Calculated properties

hexagonal boron nitride, defect pair of Si on the B site and a vacant N site, at the measured lattice, charge -1, spin 1/2, about C2 symmetry, nucleus: B with 2 N at 1.43 to 1.48 Å and 1 Si at 1.96 Å, 1.96 Å from the atom with the most spin, mean of 2 alike by HSE06 hybrid DFT (remark: in a test radical the isotropic part was over 25% off the all-electron value) -> smallest-magnitude principal value of the ¹¹B hyperfine tensor 12.2 MHz, principal ¹¹B hyperfine coupling constant with the second-largest absolute value 17.2 MHz, largest-magnitude principal value of the ¹¹B hyperfine tensor 51.0 MHz, core-polarization contribution to the ¹¹B isotropic hyperfine coupling constant -10.0 MHz
Ni(CH3N(CH3)CH2CHN(CH3)CH3)* → Ni* + CH3N(CH3)CH2CHN(CH3)CH3* on Ni(111) by optB88-vdW//rev-vdW-DF2 (remark: this method puts whole depositions too far uphill) -> reaction energy with each species adsorbed separately 0.29 eV
amorphous Ga2O3, Ga atom (bonded to 5 O at 1.87 to 2.16 Å), defect-free, quenched sample 7 by LAK on r2SCAN geometries (remark: such values missed their lab check; a learned potential made the glass) -> ⁷¹Ga quadrupole coupling C_Q (eQV_zz/h) -20.3 MHz
the reaction CH3CH2I* → CH3CHI* + H* on Ir(111) precovered with 3.1 acac per nm², 1.61 nm² cell, acac: acetylacetonate by harmonic transition-state theory on r2SCAN+rVV10//rev-vdW-DF2 (remark: the same calculation in rev-vdW-DF2 missed its lab check on clean surfaces' barriers; the layer rearranges into a higher form than its reference, and a lower one may exist; the layer rearranges into a lower form than its reference; the layer has a lower arrangement that the search missed; the search may have missed a lower arrangement of the layer) -> log10 kb (s⁻¹ per site, unit coverages) at 300 °C 0.7
In-Ga-Zn oxide (amorphous, 2:1:2 metal atomic ratio), O atom (bonded to 1 In and 2 Ga at 1.89 to 2.17 Å), defect-free, quenched sample 6 by LAK on r2SCAN geometries (remark: such values missed their lab check; a learned potential made the glass) -> ¹⁷O quadrupole coupling C_Q (eQV_zz/h) 3.34 MHz
bare RuAl (110) substrate, Cl atom (bonded to Al and 2 Ru of the surface; one of 2 alike) of reacted NbCl5 (split into Cl3Nb (on Al and Ru) and 2 × Cl (on Al and Ru)), coverage 1.00 per nm² by r2SCAN ΔSCF on r2SCAN+rVV10 geometries (remark: not checked against measurements; other products may be lower) -> ΔEB(Cl 2p3/2) + Φ(adsorbate-free surface), relative to the average over 5 Cl bonded to Nb in gaseous NbCl5 -2.28 eV, initial-state part of the Cl 2p3/2 shift (relative to Cl bonded to Nb in gaseous NbCl5, a mean over 5 such atoms, after adding the adsorbate-free surface's work function) 0.17 eV, final-state (screening) part of the Cl 2p3/2 shift (relative to Cl bonded to Nb in gaseous NbCl5, a mean over 5 such atoms, after adding the adsorbate-free surface's work function) -2.45 eV
2H-phase WSe2 (P63/mmc) with 2.08% Cl-for-Se substitution (dopant concentration 6.7×10²⁰ cm⁻³), bulk layered crystal, periodic array of neutral dopants, at the undoped r2SCAN+rVV10 lattice, no spin-orbit coupling by HSE06 on r2SCAN+rVV10 geometries (remark: not checked against measurements) -> number of free electrons donated by each dopant atom 1, calculated energy gap of the pure host crystal 1.497 eV
cobalt aluminide (Pm-3m), P in an interstitial position, most stable site, P next to 4 Co and 4 Al by r2SCAN meta-GGA (remark: run without spin, though r2SCAN would give the crystal moments) -> ħω_min of the three P normal modes (frozen host) 45 meV, P LVM energy (middle of 3 modes, fixed host) 60 meV, highest vibrational mode energy ħω of P (host atoms fixed) 64 meV
gallium nitride, defect pair of P on the N site and Be in an interstitial position, charge +1, spin 1/2, about Cs symmetry, nucleus: Ga with 4 N at 1.93 to 1.94 Å, 4.57 Å from the atom with the most spin by DD-PBE0 on HSE06 geometries (remark: this charge is never the stable one; the isotropic part lacks core polarization) -> ⁶⁹Ga isotropic hyperfine coupling 56.8 MHz, b(⁶⁹Ga) (axial hf term, A∥ = a + 2b) 2.44 MHz
product complex for the gas-phase ligand-exchange reaction ScBr3 + TiCl4 → ScBr2Cl + TiBrCl3, singlet by PW6B95-D3(BJ)//ωB97X-D3(BJ) (remark: not checked against measurements) -> H(298 K) − ΣH(free reactants, 298 K) -83.7 kJ/mol
titanium disilicide (Cmcm), decohesion between adjacent (001) planes, C49 structure, axes a < c < b, cut between atomic planes 1.78 Å apart, with Ti and Si outermost on both sides by r2SCAN meta-GGA -> tensile stress across the cleavage plane when rigidly opened by 1.05 Å 15.5 GPa, tensile stress across the cleavage plane when rigidly opened by 1.4 Å 6.65 GPa, tensile stress across the cleavage plane when rigidly opened by 1.9 Å 2.88 GPa, tensile stress across the cleavage plane when rigidly opened by 2.6 Å 1.46 GPa, tensile stress across the cleavage plane when rigidly opened by 3.6 Å 0.61 GPa
sinoite (disilicon dinitride oxide), Mn on the Si site, charge 0, spin 3/2, about C1 symmetry, nucleus: Mn with 1 O at 1.77 Å and 3 N at 1.81 to 1.84 Å, part of the defect and with the most spin by HSE06 hybrid DFT (remark: not checked against measurements; the sign means little, as η is near 1) -> CQ(⁵⁵Mn) -74.5 MHz, quadrupole asymmetry parameter 0.99
Mg in place of one Ru atom 2.3 Å below the stepped Ru(10-15) surface by rev-vdW-DF2 -> vertical offset of Mg above the highest atoms of the clean substrate -2.35 Å, Δr(Mg) relative to the lattice site 0.07 Å, closest magnesium–ruthenium contact distance 2.61 Å, Bader charge of the magnesium atom 1.50 e, largest host-lattice atomic displacement u_max 0.11 Å
Si(100)-(2×1), with one H on each dimer atom, etch step H2O2(g) → H2O (near the surface, with no covalent bond to it) + O (on the site's neighbour Si and a further Si), with the surface's Si-Si and As-Si parted (the first reaction of H2O2 near the Si-Si back bond of (*Si)2(*SiH)SiH; doped with As; As in place of a subsurface Si, two bonds from the site), 1.18 nm² cell by HSE06-D3(BJ)//r2SCAN+rVV10 (remark: not checked against measurements; a state is metallic, and so sensitive to the k-mesh; for very heavy doping, and the dopant's effect is uncertain by about 0.1 eV; its electronic state is in doubt) -> ΔE (separated reactants → product) -3.94 eV
surface reaction CoCl2* + H* ⟶ CoCl* + HCl* over Si-terminated CoSi2(111) with 10.8 nm⁻² of preadsorbed H, 1.12 nm² cell by RPBE//rev-vdW-DF2 (remark: the layer rearranges into a higher form than its reference, and a lower one may exist; the barrier may be too low, as DFT didn't follow the whole path) -> ΔE‡ from the separately adsorbed reactants 1.27 eV, reverse barrier referenced to the products adsorbed separately 0.58 eV
bare (0001)-oriented titanium surface, ordered monolayer of the thiol C12H26S (R-SH → RS* + ½ H2, R = dodecyl), 4.49 molecules per nm², 1 per cell by rev-vdW-DF2 (remark: this kind of calculation missed its lab check; r2SCAN+rVV10's magnetism here may be an artefact; without spin, though the layer may be magnetic) -> monolayer height, measured from the uncoated surface's highest atom to the molecules' highest atom with H omitted 13.9 Å